First-principles data

Within r²SCAN+rVV10, a Fe-on-Mo substitution (site 1 of 3) in ordered W0.25Mo0.75S1.5Te0.5 in P3m1 (1/9 substitution) is found to have a net spin magnetization integrated over the cell of 2 μ_B and a maximum local spin moment of 1.817 μ_B. Sb substituting for Se in SrSeO3 in Pnma (25% Sb) was studied in SCAN+rVV10 (remark: doubtful), where its net spin magnetization integrated over the cell equals 0.200 μ_B and its maximum local spin moment equals 0.042 μ_B. A neutral S vacancy in Sr2Fe2OS2F2 in I4/mmm (cell size N_atoms = 36) was studied in DFT-r2SCAN (remark: doubtful), where its net spin magnetization integrated over the cell equals 29.97 μ_B. Within SCAN+rVV10, a neutral Hg-on-Te antisite defect (site 3 of 3) in Hg7STe6 in I-4m2 (cell size N_atoms = 28) (remark: doubtful: the moment doesn't fit the electron count, so bands are partly filled on this k-mesh) is found to have a net spin magnetization integrated over the cell of 0.884 μ_B and a maximum local spin moment of 0.043 μ_B. A Zn-on-In substitution (site 2 of 2) in ε-indium monoselenide (1/16 substitution) was studied in rVV10 (remark: doubtful: the moment doesn't fit the electron count, so bands are partly filled on this k-mesh), where its net spin magnetization integrated over the cell equals 0.547 μ_B and its maximum local spin moment equals 0.036 μ_B. Within DFT-r2SCAN, neutral Li at an interstitial site in Ba3Hf2MnO9 in P-3m1 (cell size N_atoms = 30) is found to have a net spin magnetization integrated over the cell of 7 μ_B and a maximum local spin moment of 3.407 μ_B. Within DFT-r2SCAN, a Mn-on-Zr substitution in c-zirconium(IV) nitride (1/12 substitution) (remark: doubtful: the moment doesn't fit the electron count, so bands are partly filled on this k-mesh) is found to have a net spin magnetization integrated over the cell of 3.879 μ_B and a maximum local spin moment of 3.500 μ_B. Within DFT-r2SCAN, a Co-on-Al substitution (site 1 of 3) in Cu3GaAl2Se6 in C2 (1/8 substitution) is found to have a net spin magnetization integrated over the cell of 2.004 μ_B and a maximum local spin moment of 2.237 μ_B. Within DFT-r2SCAN, a neutral Ba interstitial in Ba4NiSbO8 in Cmmm (cell size N_atoms = 28) is found to have a net spin magnetization integrated over the cell of 4 μ_B and a maximum local spin moment of 1.649 μ_B. A neutral Cl vacancy (4-fold site) in KNa2SbCl6 in R3 (cell size N_atoms = 30) was studied in MS0, where its net spin magnetization integrated over the cell equals 1 μ_B and its maximum local spin moment equals 0.346 μ_B. A Bi-on-Hf substitution in strontium hafnate (SrHfO3) in Pnma (1/8 substitution) was studied in DFT-HSE06 (remark: doubtful), where its net spin magnetization integrated over the cell equals 0.500 μ_B and its maximum local spin moment equals 0.093 μ_B. Within r²SCAN+D3(BJ), a neutral Pd vacancy (6-fold site) in Pd3ZnO6 in Cmmm (cell size N_atoms = 40) is found to have a net spin magnetization integrated over the cell of 3.926 μ_B and a maximum local spin moment of 0.360 μ_B. Within r²SCAN+D4, a Bi-on-S substitution in ordered Rb1.5K0.5S in P-4m2 (1/8 substitution) is found to have a net spin magnetization integrated over the cell of 1 μ_B and a maximum local spin moment of 0.600 μ_B. Rh substituting for Zn (site 3 of 3) in Zn3Mo2O9 in P21/m (1 in 6) was studied in DFT-r2SCAN, where its net spin magnetization integrated over the cell equals 1 μ_B and its maximum local spin moment equals 0.681 μ_B. Se substituting for Ta in Ba3SrTa2O9 in P-3m1 (1 in 4) was studied in DFT-PBEsol, where its net spin magnetization integrated over the cell equals 1 μ_B and its maximum local spin moment equals 0.160 μ_B. Pb substituting for In (next to 1 As and 3 P) in In2Ga4PAs5 in P3m1 (25% Pb) was studied in optB86b-vdW (remark: doubtful), where its net spin magnetization integrated over the cell equals 0.157 μ_B and its maximum local spin moment equals 0.030 μ_B. Within r²SCAN+D3(BJ)-ATM, a Be-on-Ag substitution in silver tricyanomethanide (AgC4N3) in Ima2 (1/4 substitution) is found to have a net spin magnetization integrated over the cell of 1 μ_B and a maximum local spin moment of 0.090 μ_B. A Sb-on-Si substitution (site 2 of 2) in silica (SiO2) in Cc (1/12 substitution) was studied in N12, where its net spin magnetization integrated over the cell equals 1 μ_B and its maximum local spin moment equals 0.225 μ_B. A neutral Ni-on-Sn antisite defect in Y6NiSn2 in P-62m (cell size N_atoms = 27) was studied in DFT-HSE06 (remark: doubtful), where its net spin magnetization integrated over the cell equals 10.54 μ_B. A neutral As interstitial in Al6P4AsSb in Pm (cell size N_atoms = 48) was studied in DFT (LDA) (remark: doubtful), where its net spin magnetization integrated over the cell equals 0.007 μ_B and its maximum local spin moment equals 0.001 μ_B. A Hg-on-B substitution in K2LiBO3 in C2 (1/4 substitution) was studied in r²SCAN+D3(BJ)-ATM, where its net spin magnetization integrated over the cell equals 1 μ_B and its maximum local spin moment equals 0.623 μ_B. Within DFT-r2SCAN, a Zr-on-Np substitution in NpIn3 in Pm-3m (1/8 substitution) (remark: doubtful: the moment doesn't fit the electron count, so bands are partly filled on this k-mesh) is found to have a net spin magnetization integrated over the cell of 6.859 μ_B and a maximum local spin moment of 4.084 μ_B. Within LDA (VWN), Cr substituting for Ga in zinc-blende GaN in F-43m (12.5% Cr) is found to have a net spin magnetization integrated over the cell of 2.984 μ_B and a maximum local spin moment of 2.411 μ_B. Re at a substitutional site in palladium (Pd) (12.5% Re-doped) was studied in LAK (remark: doubtful), where its net spin magnetization integrated over the cell equals 3.486 μ_B.